WHf2C3 (I4/mmm, tetragonal)
functional: PET-OMat-S (machine-learned potential)
lowest ω_opt(Γ) (< 0 if imaginary): 104.2 1/cm

Zr4CAs4 (I4/mmm), -1.2% biaxial strain in the (001) plane
functional: PET-OMat-S (machine-learned potential)
lowest ω_opt(Γ) (< 0 if imaginary): 23.63 1/cm

ScTaO4 (Pnc2)
functional: SevenNet-l3i5 (machine-learned potential)
lowest ω_opt(Γ) (< 0 if imaginary): 127.7 1/cm

Co2PtNi (Cmmm)
functional: EAM (force field)
lowest ω_opt(Γ) (< 0 if imaginary): 98.75 1/cm

tetragonal barium metatitanate, (001) in-plane biaxial strain of +1%
functional: DFT (PBEsol)
lowest ω_opt(Γ) (< 0 if imaginary): -185.0 1/cm
relative permittivity εr (electronic contribution, averaged over directions): 6.410
polarization-averaged long-wavelength refractive index: 2.532
birefringence Δn (ne − no): -0.095
observed: unstrained BaTiO3 (P4mm): electronic permittivity = 5.8 (from n squared), refractive index = 2.4 (average), size of the birefringence = 0.064 (single crystal, at 600 nm)

zinc silicon nitride (P3m1, trigonal)
functional: DFT-LDA
lowest ω_opt(Γ) (< 0 if imaginary): 169.6 1/cm

rock-salt ZrN (Fm-3m), -1.5% biaxial strain in the (001) plane
functional: PET-MAD-S 1.6 (machine-learned potential)
lowest ω_opt(Γ) (< 0 if imaginary): 464.8 1/cm

GeBiInTe4, atomically thin sheet
functional: PET-OMat-S (machine-learned potential)
lowest ω_opt(Γ) (< 0 if imaginary): -40.43 1/cm

NaSb (Fd-3m, cubic)
functional: PET-OMat-S (machine-learned potential)
lowest ω_opt(Γ) (< 0 if imaginary): -109.0 1/cm

MoWN2 (Cc, monoclinic)
functional: SevenNet-0 (machine-learned potential)
lowest ω_opt(Γ) (< 0 if imaginary): 54.78 1/cm

Zr3HfO8 (Cm, monoclinic)
functional: MACE-MPA-0+D3(BJ) (machine-learned potential)
lowest ω_opt(Γ) (< 0 if imaginary): 79.36 1/cm

SnSiO4 (Cmmm, orthorhombic)
functional: DFT-LDA
lowest ω_opt(Γ) (< 0 if imaginary): 135.3 1/cm
relative permittivity εr (electronic contribution, averaged over directions): 4.034

Ca2OBr2 (Cmmm)
functional: SevenNet-0 (machine-learned potential)
lowest ω_opt(Γ) (< 0 if imaginary): -46.80 1/cm

YCd3 (Fm-3m)
functional: DFT (PBEsol)
lowest ω_opt(Γ) (< 0 if imaginary): 98.53 1/cm

bismuth(III) chloride, atomically thin sheet
functional: DFT (PBE)
lowest ω_opt(Γ) (< 0 if imaginary): 40.40 1/cm

NbVK2O6 (Fm-3m, cubic)
functional: SevenNet-0 (machine-learned potential)
lowest ω_opt(Γ) (< 0 if imaginary): -310.0 1/cm

silver copper selenide (Cmcm, orthorhombic), applied [001]–[100] shear of +1.8%
functional: MACE-MPA-0+D3(BJ) (machine-learned potential)
lowest ω_opt(Γ) (< 0 if imaginary): 37.56 1/cm

Ru4GeV (P-6)
functional: PET-OMat-S (machine-learned potential)
lowest ω_opt(Γ) (< 0 if imaginary): 43.93 1/cm

Al4Sb3As (P-43m, cubic)
functional: PET-OMAD-S (machine-learned potential)
lowest ω_opt(Γ) (< 0 if imaginary): 70.87 1/cm

cesium silicofluoride (Fm-3m, cubic), external pressure of 5 GPa
functional: r2SCAN meta-GGA
lowest ω_opt(Γ) (< 0 if imaginary): 92.80 1/cm

rubidium tin tribromide (Pm-3m, cubic), (111) in-plane biaxial strain of +1%
functional: r2SCAN meta-GGA
lowest ω_opt(Γ) (< 0 if imaginary): -41.45 1/cm

anhydrite II (anhydrous calcium sulfate), (100) in-plane biaxial strain of +1%
functional: DFT (PBEsol)
lowest ω_opt(Γ) (< 0 if imaginary): 64.27 1/cm
relative permittivity εr (electronic contribution, averaged over directions): 2.725
polarization-averaged long-wavelength refractive index: 1.651
observed: unstrained CaSO4 (anhydrite, Cmcm): electronic permittivity = 2.5 (polycrystal, at optical frequencies), refractive index = 1.59

Sn4Cu3Au (C2/m, monoclinic)
functional: MACE-MPA-0 (machine-learned potential)
lowest ω_opt(Γ) (< 0 if imaginary): 45.98 1/cm

InGaN2 (P3m1), +1.2% shear strain between [0001] and [1-100]
functional: DFT (PBEsol)
lowest ω_opt(Γ) (< 0 if imaginary): 105.4 1/cm

B2NP (P3m1, trigonal), +1% [1-100] uniaxial strain
functional: DFT (PBEsol)
lowest ω_opt(Γ) (< 0 if imaginary): 264.8 1/cm

Cd2SeTe (R3m, rhombohedral), (0001) in-plane biaxial strain of +3%
functional: vdW-DF2
lowest ω_opt(Γ) (< 0 if imaginary): 27.34 1/cm

TiBaO2S (Pm, monoclinic)
functional: DFT-LDA
lowest ω_opt(Γ) (< 0 if imaginary): 99.60 1/cm
relative permittivity εr (electronic contribution, averaged over directions): 6.634
polarization-averaged long-wavelength refractive index: 2.576

cubic tripotassium bismuthide
functional: SevenNet-l3i5+D3(BJ) (machine-learned potential)
lowest ω_opt(Γ) (< 0 if imaginary): 64.68 1/cm

β-gallium monoselenide (P63/mmc, hexagonal), (0001) in-plane biaxial strain of -2.25%
functional: PBE+D3(BJ)
lowest ω_opt(Γ) (< 0 if imaginary): 18.89 1/cm

scacchite (manganous chloride) (R-3m, rhombohedral)
functional: rev-vdW-DF2
remark: not the ground state
lowest ω_opt(Γ) (< 0 if imaginary): 136.9 1/cm

PbSrZr2O6 (Fm-3m)
functional: SevenNet-0 (machine-learned potential)
lowest ω_opt(Γ) (< 0 if imaginary): -173.3 1/cm

CaH2O2, atomically thin sheet, isotropic in-plane strain of -3%
functional: DFT (PBE)
lowest ω_opt(Γ) (< 0 if imaginary): 241.8 1/cm